the reaction Ru(cymene)(chd)* → Ru(cyclo[C(CH(CH2)(CH3))CHCHC(CH3)CHCH])(chd)* + H* on Ru(10-15) (chd: 1,3-cyclohexadiene, cymene: p-cymene) was studied in RPBE//rev-vdW-DF2 (remark: an adsorbate's ring lies on the surface, and has nearly left its metal), where its transition-state energy relative to the adsorbed reactant equals 1.01 eV.
Within RPBE//rev-vdW-DF2, the elementary step HCOOH* ⟶ HCOO* + H* on an Ir(211) surface precovered with hexafluoroacetylacetonate at 1.6 nm⁻² (1.82 nm² cell, hfac: hexafluoroacetylacetonate) is found to have a transition-state energy relative to the adsorbed reactant of 0.33 eV and a reverse activation energy relative to the separately adsorbed products of 1.11 eV.
the reaction MoH2Cp2* → MoH2(cyclo[CCHCHCHCH])(Cp)* + H* on Mo(110) precovered with 4.6 NH per nm² (1.75 nm² cell) was studied in r2SCAN+rVV10//rev-vdW-DF2 (remark: the same calculation in rev-vdW-DF2 missed its lab check on clean surfaces' barriers; an adsorbate's ring lies on the surface, and has nearly left its metal; the barrier may be too high, as the path starts above the reactants' lowest state), where its transition-state energy relative to the adsorbed reactant equals 1.30 eV.
the loss of cyclo[CCH2CH2CHCHCH2CH2CH] from adsorbed Rh(cyclo[CCH2CH2CHCHCH2CH2CH]), leaving adsorbed Rh and adsorbed cyclo[CCH2CH2CHCHCH2CH2CH], on rhodium(211) covered beforehand with 15.0 O per nm² (cell cross-section 1.07 nm^2) was studied in rev-vdW-DF2 (remark: this method missed its lab check on clean surfaces' barriers; the surface itself rearranges; the search may have missed a lower arrangement of the layer; a lower path may have been missed; only an estimate, as no saddle converged), where its transition-state energy relative to the adsorbed reactant equals 1.54 eV.